| compound | space group | functional | result |
|---|---|---|---|
| Na2ReO4F | P4_222 | GGA-PBE | crystal density 2.15 g/cc; energy above the convex hull of competing phases 47 meV atom⁻¹; cohesive energy (E_coh) 4.99 eV atom⁻¹ |
| Ba4O3(OH)2 | P-3m1 | G₀W₀@r²SCAN, before the exciton | computed G0W0 band gap without excitonic effects 4.36 eV |